Formula & Symmetry & Method & Computed band gap [eV] \\
\hline
monoclinic CaPtAs$_2$O$_8$ & C2/m & GW (G0W0 from r²SCAN) & 3.69 \\